Q: What does ωB97M-V/SMD//B3LYP-D4 give for splitting of SiF3–CH3 (a cluster mimicking low-k organosilica) at the Si–C bond by OH⁻ under aqueous conditions (1 extra explicit H2O, 1 M etchant, associative mechanism) (remark: this method missed its lab check; with so few waters the barrier may be far off)?
A: The Eyring log(k_2/M⁻¹ s⁻¹) per bond at 25 °C and infinite dilution is 0.4.

Q: What does ωB97M-V/SMD//B3LYP-D4 give for the aqueous cleavage of the Si-Si bond of SiF2-Si on an edge of a ten-atom cage cut from silicon and capped with H, as on a (100) face (a cluster model of silicon) by F⁻ (3 further explicit waters, etchant at 1 mol/L, associative path) (remark: this method missed its lab check)?
A: The Eyring log(k_2/M⁻¹ s⁻¹) per bond at 25 °C and infinite dilution is 7.3.